In-Zn-O in the amorphous phase (In:Zn at. ratio 2:1), Zn atom (bonded to 4 O and 1 H; to 5 O without the defect; 1.74 Å from the defect) at interstitial H (charge -1; as H on metal; nearest metals Zn at 1.6 Å, Zn at 1.7 Å, In at 3.0 Å, Zn at 3.3 Å and In at 3.4 Å) / LAK on r2SCAN geometries (remark: such values missed their lab check; a learned potential made the glass; usually not the lowest form at this charge) / nuclear quadrupole coupling constant C_Q of ⁶⁷Zn 12.6 MHz
amorphous mixed oxide of indium, gallium and zinc in the atomic proportions 1:3:6, Zn atom (bonded to 5 O; 3.40 Å from the defect) at interstitial H (charge -1; as H on metal; nearest metals Zn at 1.6 Å, Zn at 1.7 Å, Ga at 2.3 Å, Zn at 2.9 Å and Zn at 3.0 Å) / HSE06 on r2SCAN geometries (remark: such values missed their lab check; a learned potential made the glass; usually not the lowest form at this charge) / nuclear quadrupole coupling constant C_Q of ⁶⁷Zn 8.1 MHz